{"formula": "AlCu", "sg": "C2/m, no. 12", "case": "vacant copper site (VCu), Cu 4i site having Al as its 1NN at 2.38 Å, cell setting with β = 125°", "xc": "r²SCAN + dilute-defect thermodynamics", "remark": "not checked against measurements", "effective energy of formation of the defect at low temperature, stoichiometric crystal [eV]": 0.64}